Compound  Case  Functional  Remark  Result
Al(CH3CH(CH2)CH3)(N(CH3)2) adsorbed on Al/Sc-terminated Al3Sc(111)  -  rev-vdW-DF2  -  shortest bond from adsorbate Al to surface Al 2.63 Å; shortest bond from adsorbate Al to surface Sc 2.89 Å; shortest bond from adsorbate N to surface Sc 2.33 Å; Al-C bond length within the adsorbate 1.99 Å; longest C-C bond length within the adsorbate 1.54 Å; Al-N bond length within the adsorbate 1.93 Å
Al(CH3CH(CH2)CH3)3 adsorbed on Al-terminated RuAl(100) precovered with 14.9 Al per nm²  1.61 nm² cell  rev-vdW-DF2  an adsorbed state may be short-lived; the layer is metastable  shortest bond from adsorbate Al to surface Al 2.92 Å; Al-C bond length within the adsorbate 2.02 Å; longest C-C bond length within the adsorbate 1.54 Å
Al(CH3CH(CH2)CH3)3 adsorbed on Al-terminated θ-CuAl2(001) precovered with 1.6 acac per nm²  1.83 nm² cell, acac: acetylacetonate  rev-vdW-DF2  -  shortest bond from adsorbate Al to surface Al 2.63 Å; shortest bond from adsorbate C to surface Al 2.12 Å; longest Al-C bond length within the adsorbate 2.37 Å; longest C-C bond length within the adsorbate 1.55 Å; Al-H bond length within the adsorbate 1.96 Å